* CaPd3Au in Imma: r²SCAN bare conduction-electron plasma energy E_p 4.25 eV, lowest of the three principal unscreened plasma energies 3.37 eV, lowest-energy plasmon 8.37 eV, quasi-static Q_LSPR (−ε_1/ε_2) at 633 nm 0.16, solar absorptance of an opaque sample 40 %, visible light transmittance of a 10 nm film 26 %
* Pd2AgAu5 in Pbam: r²SCAN bare conduction-electron plasma energy E_p 6.42 eV, lowest of the three principal unscreened plasma energies 6.29 eV, lowest-energy plasmon 21.52 eV, quasi-static Q_LSPR (−ε_1/ε_2) at 633 nm 0.59, solar absorptance of an opaque sample 34 %, visible light transmittance of a 10 nm film 34 %
* La2Pt3Al4Si2 in Cmmm: r²SCAN bare conduction-electron plasma energy E_p 4.59 eV, lowest of the three principal unscreened plasma energies 3.06 eV, lowest-energy plasmon 14.93 eV, quasi-static Q_LSPR (−ε_1/ε_2) at 633 nm 0.35, solar absorptance of an opaque sample 39 %, visible light transmittance of a 10 nm film 37 %
* Ti3CuC in Cmcm: r²SCAN bare conduction-electron plasma energy E_p 2.70 eV, lowest of the three principal unscreened plasma energies 2.19 eV, lowest-energy plasmon 15.21 eV, quasi-static Q_LSPR (−ε_1/ε_2) at 633 nm 0.11, solar absorptance of an opaque sample 46 %, visible light transmittance of a 10 nm film 34 %